Calculated properties

[HSE06] SiO2 on Si(001) under 1.5% in-plane biaxial tension, Si atom (bonded to 3 Si at 2.36 to 2.40 Å; 2.1 Å from the defect's centre; 3.4 Å into the Si from the interface) at a Si vacancy (charge 0; 2.1 Å into the Si from the interface) in a stack (remark: one small model of the interface; atoms move off their sites): IAO atomic charge of silicon in the electronic ground state = -0.11 e
[binary-encounter-Bethe (BEB) theory on Hartree-Fock orbitals with an ωB97M-V threshold] gaseous HfH(NMe2)3, name: tris(dimethylamido)hydridohafnium (remark: not checked against measurements): ⟨σ_ion v⟩ for Maxwellian electrons at kT_e = 2 eV = 1.1e-15 m³/s, ⟨σ_ion v⟩ for Maxwellian electrons at kT_e = 3 eV = 7.2e-15 m³/s
[r2SCAN+rVV10] ZrN(100) surface carrying 2.4 adsorbed bromine atoms per nm², with no adsorbates beforehand, reaction 1/2 Br2(g) → Br(surface), 0.84 nm² cell (remark: not checked against measurements): ΔEr averaged over coverage from 0 to this value = -3.11 eV, mean ΔE_rxn from 1.2 nm⁻² up to this coverage = -2.99 eV
[rev-vdW-DF2] uncovered (110) face of molybdenum, band of the skeletal bend at CH bonded to two C and two Mo (one mode per cell) at the reacting site after the step Pt(MeCp)Me3 → Pt(MeCp)Me2* + Me*, 1.1 nm² cell (remark: such values missed their lab check in r2SCAN+rVV10; other bonds also changed, which the equation doesn't show; the product may have lower forms): harm. freq. = 619 cm^-1
[r²SCAN] o-HfO2 (space group Pca21, #29), F-H pair (F_O–H_i), charge -2, at a 3-fold site of O, C1 symmetry, atom: the defect's F, with 1 H, 3 Hf and 5 O as neighbours: Einstein wavenumber ν̃_E in the stiffest direction with the remaining atoms held fixed = 412 cm^-1, ν̃_E (intermediate-stiffness axis, all other atoms fixed) = 352 cm^-1, lowest vibrational wavenumber from the single-atom partial Hessian (all other atoms frozen) = 275 cm^-1
[r2SCAN molecular dynamics] clean InAs(110) surface, recoil ejection of In from the surface, kick along the outward normal to the In atom, which has 3 In-As bonds to the surface and lies 0.72 Å below the highest atom, 1.57 nm² cell at 0 K, one trajectory after a recoil of 6.49 eV: normal component of the In kinetic energy after 139.29 fs = 2.40 eV, normal component of the In kinetic energy after 162.51 fs = 2.01 eV, normal component of the In kinetic energy after 193.27 fs = 1.60 eV, normal component of the In kinetic energy after 227.64 fs = 1.31 eV
[PBEsol ΔSCF on r2SCAN+rVV10 geometries] hydroxylated MgO(111), with 13.1 bridging OH per nm², F atom (bonded to 3 Mg of the surface; accepting an H bond from O) of reacted CF2 (split into CHFO (with OH from the slab, with no bond to the surface) and F (on Mg)), coverage 1.09 per nm² (remark: not checked against measurements; other products may be lower): F 1s BE shift (reference: F attached to C in CF2 vapor) = -6.83 eV
[r2SCAN+rVV10] rock salt GaN with P on 4.17% of the anion sites, stress-free, Ga48P2N46 cell (remark: this method missed its lab check): ΔE relative to wurtzite = 927.0 meV per formula unit
[r²SCAN] Al vacancy close to the Si3N4/Al0.25Ga0.75N interface for the two polar orientations of Al0.25Ga0.75N, 5.8 Å into the Al0.25Ga0.75N from interface 1, the metal face, (0001), of Al0.25Ga0.75N against Si3N4, at a site bonded to 4 N (remark: one site in one model; the defect moves or rebonds away from this site; the same calculation in HSE06 missed its lab check): +3/0 CTL relative to the Al0.25Ga0.75N VBM = 0.23 eV
[r2SCAN+rVV10] orthorhombic (Pca2_1) Hf0.5Zr0.5O2(001) ferroelectric capacitor with Mo(110) electrodes at zero bias, 8 cation planes thick, ordered alloy, bcc Mo strained to fit the film, abrupt single-domain model, polarization counted from cubic fluorite, with Mg in place of all the outermost cations and 1 O removed for each outermost cation at its top interface, at the bottom electrode (remark: this method missed its lab check; includes any change in the interface's bonding): electron barrier change ΔΦn upon polarization switching (away from the electrode minus toward it) = 0.30 eV, effective electrode screening length (λ_eff) = 0.026 Å
[HSE06 ΔSCF on r2SCAN geometries] hexagonal La2O3, Ge-Hf pair (GeLa–HfLa), charge +2, atom: Ge with 4 O at 1.76 to 1.81 Å, part of the defect (remark: such values missed their lab check): Ge 2p binding energy minus that of germanium substituting for lanthanum in charge state +1 = 0.02 eV
[HISS] an O vacancy with added N near the interface of amorphous HfO2 on amorphous InGa3Zn2O8, 2.5 Å into the amorphous InGa3Zn2O8 from interface 1 (remark: one site in one model; shallow levels aren't counted; includes a wider rearrangement of the stack; a more oxidized form may be more stable; its depth differs with its charge): thermodynamically stable charge state with EF at the valence band maximum of amorphous InGa3Zn2O8 = 5 e
[r2SCAN ΔSCF on r2SCAN+rVV10 geometries] β-Ga2O3 (010) surface without adsorbates, Mo atom (bonded to 6 F, and to O of the surface) of intact adsorbed MoF6, coverage 0.73 per nm² (remark: its lab check passed, but had no case like this; the surface is metastable, as it has a lower form; partly dissociated, with a bond stretched by over 18%; its calibration, in a metal, may not carry over; at best metastable, as a reacted form is lower; a bond of the surface opens; less sure, as electrons probably drifted into a level that the hole pulls down; functionals disagree widely; less sure for a transition metal in a compound): binding energy Eb of the molybdenum 3d5/2 level with respect to the vacuum level of the surface without adsorbates (calibrated to one measured line) = 239.73 eV
[HSE06 + one-dimensional multiphonon theory] 4H-SiC (space group P63mc), vanadium (V, which isn't a vacancy) on Si's site next to a vacancy of C, on the hexagonal site of C and the hexagonal site of Si, net spin 0 μB at charge -1 and 1 μB at charge -2, in a metastable form at charge -2 (remark: from an extrapolated curve; such values missed their lab check badly, and real capture can be far faster): direct non-radiative multiphonon capture cross-section for electrons at 300 K, defect initially in charge state -1 = 5.3e-17 cm², direct non-radiative multiphonon capture cross-section for electrons at 150 K, defect initially in charge state -1 = 1.5e-17 cm², direct non-radiative multiphonon capture cross-section for electrons at 450 K, defect initially in charge state -1 = 9.4e-17 cm², nonradiative electron capture coefficient at 300 K, direct multiphonon emission, for a center initially in charge state -1 = 1e-09 cm³/s, activation energy of the electron capture cross-section near 300 K, charge state -1 = 0.04 eV
[HSE06-D3(BJ)//r2SCAN+rVV10] Cl/Si(100)-(2×1) with Cl-Si-Si-Cl dimers, etch step (*O)2(*SiCl)SiCl + Cl2(g) → (*O)2SiCl2 + *SiCl2 (Cl2 breaking the Si-Si dimer bond; O inserted in two of its back bonds), 1.18 nm² cell (remark: not checked against measurements): energy of adsorption before reaction (negative = favourable) = -0.18 eV, product energy relative to the separated reactants = -2.78 eV
[r²SCAN] a-In–Ga–Zn–O with cation ratio In:Ga:Zn = 2:3:1, In atom (bonded to 5 O; 2.68 Å from the defect) at interstitial H (charge -1; as a hydroxyl; nearest metals Zn at 2.4 Å, Ga at 2.6 Å, In at 2.7 Å, In at 2.8 Å and Ga at 3.0 Å) (remark: such values missed their lab check, which had only other elements; a learned potential made the glass; it may ionize in a larger cell; metals trap two of the electrons, and in HSE06 such forms are almost never as stable as charge +1): C_Q(¹¹⁵In) = -186 MHz, electric-field-gradient (EFG) asymmetry η = 0.40